First-principles data

monoclinic Ba3CuSb2O9 in C2/m, #12 by r2SCAN+U -> net magnetic moment μ 0.00 μB/atom
MnFePd6 in P4/mmm by DFT-r2SCAN -> net magnetic moment μ 1.16 μB/atom
FrGdS2 in R-3m by r2SCAN+rVV10 -> net magnetic moment μ 0.00 μB/atom
tetragonal Ba2MnSe2F2 in P-4m2, #115 by DFT-r2SCAN -> net magnetic moment μ 0.00 μB/atom
cubic MoFe4Ir in F-43m, #216 by DFT-r2SCAN -> net magnetic moment μ 1.50 μB/atom
orthorhombic CaMnOS in Cmc21, #36 by DFT-r2SCAN -> net magnetic moment μ 0.00 μB/atom
rhombohedral Tl4La3CeSe8 in R-3m, #166 by r2SCAN+rVV10 -> net magnetic moment μ 0.06 μB/atom
Li3CeBi2S6 in C2/m by DFT-r2SCAN -> net magnetic moment μ 0.08 μB/atom
monoclinic CoGa2Br6Cl2 in C2/m, #12 by r2SCAN+U+rVV10 -> net magnetic moment μ 0.00 μB/atom
Y5Si2Bi in I4/mcm by DFT-r2SCAN -> net magnetic moment μ 0.23 μB/atom
orthorhombic Cu3Co4ZrO12 in Immm, #71 by r2SCAN+U -> net magnetic moment μ 0.05 μB/atom
tetragonal Sc2Mg in I4/mmm, #139 by DFT-r2SCAN -> net magnetic moment μ 0.38 μB/atom
tetragonal Rb2FeF5 in P4/mmm, #123 by r2SCAN+U -> net magnetic moment μ 0.00 μB/atom
orthorhombic Fe14CoGa in Cmmm, #65 by DFT-r2SCAN -> net magnetic moment μ 2.40 μB/atom
Ti5VGa6 in Immm by DFT-r2SCAN -> net magnetic moment μ 0.00 μB/atom
monoclinic AgZn(SO4)2 in C2/m, #12 by DFT-r2SCAN -> net magnetic moment μ 0.00 μB/atom